First-principles data

Q: What does r2SCAN give for Al diffusion along the coincidence interface of Ru(0001) with O-terminated α-quartz SiO2(0001) (13:4 coincidence cell, rotation angle 13.9°, SiO2 strained by -0.9% and -0.9%) (remark: this method missed its lab check; an idealized interface; may depend on the cell's width)?
A: The total activation energy for diffusion along [2-1-10] is 2.11 eV, the total activation energy for diffusion along [01-10] is 2.11 eV, the change in diffusion activation energy from bulk to boundary (direction of lowest activation energy) is -2.64 eV and the segregation-corrected activation energy difference, Qgb + E_seg − Q_bulk (easiest direction) is -5.82 eV.

Task: estimate the HSE06 result for O interstitial near SiO2 on both polar faces of Al0.25Ga0.75N (0.5 Å into the amorphous SiO2 from interface 2, the N face, (000-1), of Al0.25Ga0.75N against SiO2, bonded to 1 Ga + 1 Si at charge +2, bonded to 1 Ga + 1 Si at charge -2, Fermi level at the VBM of Al0.25Ga0.75N, against O2 molecules) (remark: one site in one model; the defect moves or rebonds away from this site; not checked against measurements).
Answer: ΔHf (q = +1) -0.92 eV and ΔHf (q = 0) 0.05 eV

Task: estimate the harmonic transition-state theory on RPBE//rev-vdW-DF2 result for the reaction SiH2I2* → SiHI2* + H* on Si-terminated tetragonal MoSi2(112) precovered with 6.5 Br per nm² (1.24 nm² cell) (remark: the surface itself rearranges; the layer has a lower arrangement that the search missed; the layer rearranges into a higher form than its reference, and a lower one may exist; the reactant is unbound in this method, so this means little).
Answer: log10 of the forward rate constant in s⁻¹ at 200 °C -13.3, log10 of the forward rate constant in s⁻¹ at 300 °C -8.7 and log10 of the forward rate constant in s⁻¹ at 400 °C -5.5

Task: estimate the HSE06 on r2SCAN geometries result for an O atom (bonded to 3 In and 1 Zn; 3.83 Å from the defect) at interstitial H (charge +1; as a hydroxyl; nearest metals In at 2.6 Å, Ga at 2.7 Å, In at 2.7 Å, In at 3.3 Å and In at 3.4 Å) in amorphous InGaZnO_x (In/Ga/Zn molar ratio 10/1/1) (remark: such values missed their lab check; a learned potential made the glass; includes a lasting rearrangement of the glass).
Answer: ¹⁷O C_Q 2.45 MHz